Simulation summary

compound  space group  method  result
tetragonal Ir4Sb3Sr2Zn  P-4m2, #115  r²SCAN  permittivity at 633 nm (ε1) -0.92; permittivity at 633 nm (ε2) 18
Cs2SbAs2  Fmmm  r2SCAN+rVV10  nearest neighbours (As–As) 2.38 Å; nearest neighbours (Sb–As) 2.58 Å; nearest neighbours (Cs–As) 3.83 Å
monoclinic Cr2Se6TeTl2  C2/m, #12  r2SCAN+rVV10  volume 26 Å³/atom
In4AsP3  P-43m  GW (G₀W₀@r2SCAN)  theoretical band gap 1.1 eV
orthorhombic PdSiZr  Pnma, #62  r²SCAN  plasma frequency 1.05 eV; rms Fermi velocity 3.34 ×10⁵ m/s; resistivity times mean free path 154 ×10⁻¹⁶ Ω m²; lowest plasma frequency 0.94 eV; highest plasma frequency 1.24 eV; resistivity times mean free path along best axis 117 ×10⁻¹⁶ Ω m²
ZrPdAuAl  P63mc  r²SCAN  nearest neighbours (Pd–Al) 2.60 Å; nearest neighbours (Au–Al) 2.66 Å; nearest neighbours (Zr–Pd) 2.87 Å
Sc2Zn3Ga2  C2/m  r²SCAN  nearest neighbours (Zn–Zn) 2.42 Å; nearest neighbours (Zn–Ga) 2.55 Å; nearest neighbours (Sc–Ga) 2.86 Å
monoclinic CN2S3Sc6  C2/m, #12  r²SCAN  electrons per atom (filled shells, S 3p) 4.8; band centre from the Fermi level (filled shells, S 3p) -4.96 eV
monoclinic Cl4CsSb  C2/m, #12  r2SCAN+rVV10  energy above hull 8 meV/atom; cohesive energy 3.04 eV/atom; density 3.62 g/cm³; formation energy with spin-orbit coupling -1.566 eV/atom
monoclinic AgBaInTe3  P21/m, #11  r2SCAN+rVV10  electron density of states mass 0.21 m_e; effective density of conduction states at 300 K 2.3e+18 per cm³; distance to the next conduction band 0.54 eV; hole mass 0.62 m_e; hole density of states mass 1.2 m_e; effective density of valence states at 300 K 3.2e+19 per cm³
triclinic Al3Ga4Zn4  P-1, #2  r²SCAN  bulk modulus 72 GPa
Sc6Ru5Pt  Immm  r²SCAN  reflectance (450 nm) 38 %; reflectance (550 nm) 44 %; reflectance (633 nm) 43 %; reflectance (650 nm) 42 %
Pd8CuBi2  C2/m  r²SCAN  interband ε2 (3 eV) 10; interband ε2 (5 eV) 6.7
orthorhombic CaFe2O10P2  Fddd, #70  r2SCAN+U  log moment slope with log volume 0.26; hydrostatic bulk modulus 122 GPa
rhombohedral Au2InSr  R-3m, #166  r²SCAN  field gradient Vzz (Sr) -2.94 ×10²¹ V/m²; field gradient's asymmetry (Sr) 0.00; quadrupole coupling size (Sr) 21.7 MHz; highest NQR line (Sr) 3.61 MHz; field gradient Vzz (In) 14.8 ×10²¹ V/m²; field gradient's asymmetry (In) 0.00
cubic CuMoTiZr  F-43m, #216  r²SCAN  electrons per atom (filled shells, Cu 3d) 9.6; band centre from the Fermi level (filled shells, Cu 3d) -3.56 eV
tetragonal Hf4MgZr5  P4/mmm, #123  r²SCAN  permittivity at 633 nm (ε1) -5.9; permittivity at 633 nm (ε2) 20
Ti2NbSb  P4/mmm  r²SCAN  site moments (Ti) 0.10 μB
orthorhombic Ga4LaPd2  Pnma, #62  r²SCAN  volume 19 Å³/atom
TaRhS4  Pmn21  r2SCAN+rVV10  bulk modulus 46 GPa
tetragonal IrNb2Ti2  I4/mmm, #139  r²SCAN  permittivity at 633 nm (ε1) -10; permittivity at 633 nm (ε2) 27
NbWRhIr  I-4m2  r²SCAN  nearest neighbours (Nb–Ir) 2.77 Å; nearest neighbours (Nb–Rh) 2.77 Å; nearest neighbours (W–Rh) 2.77 Å
monoclinic Br8Pb2PuRb  P2/m, #10  r2SCAN+rVV10  magnetisation 0.13 T
KNaBi2Cl8  P2/m  r2SCAN with spin–orbit coupling  valence spin splitting 0.00 meV; valence spin splitting coefficient α 0.00 eV Å; conduction spin splitting 0.00 meV; conduction spin splitting coefficient α 0.00 eV Å
orthorhombic Er7Ni2Te2  Imm2, #44  r²SCAN  colour CIELAB (L*) 71; colour CIELAB (a*) 3; colour CIELAB (b*) 1; colour CIELAB (C*) 3
tetragonal CaCoF4  I41/a, #88  r2SCAN+U  mean Bader charge (Ca) 1.70 e; mean Bader charge (Co) 1.54 e; mean Bader charge (F) -0.81 e
Ba2CuAuSb2  P-6m2  r2SCAN+rVV10  plasma frequency 0.63 eV; rms Fermi velocity 3.16 ×10⁵ m/s; resistivity times mean free path 471 ×10⁻¹⁶ Ω m²; lowest plasma frequency 0.31 eV; highest plasma frequency 0.74 eV; resistivity times mean free path along best axis 366 ×10⁻¹⁶ Ω m²
orthorhombic ordered BaTe0.8S0.2  Immm, #71  HSE06  theoretical band gap 2.3 eV
triclinic Br6CsCuI  P1, #1  r2SCAN+rVV10 shifted to the HSE06 gap  refractive index at 589 nm (at 43° from c) 2.00; refractive index at 589 nm (at 39° from b) 2.77; refractive index at 589 nm (at 48° from c) 3.11
rhombohedral Br8Rb6Sr  R-3, #148  r2SCAN+rVV10 shifted to the HSE06 gap  onset of direct absorption at 1 per μm 5.39 eV; theoretical onset above band gap 0.04 eV; onset of direct absorption at 10 per μm 6.25 eV; direct absorption at 589 nm 0.00 per μm; efficiency of an ideal solar cell 0.5 μm thick by direct absorption 0.0 %
rhombohedral La2PtSe  R-3m, #166  r2SCAN+rVV10  electrons per atom (filled shells, Se 4p) 4.6; band centre from the Fermi level (filled shells, Se 4p) -3.76 eV
K3P  P63/mmc  r2SCAN+rVV10  electron density of states mass 0.19 m_e; effective density of conduction states at 300 K 2.1e+18 per cm³; distance to the next conduction band 2.29 eV; hole mass 3.9 m_e; hole density of states mass 11 m_e; effective density of valence states at 300 K 9.2e+20 per cm³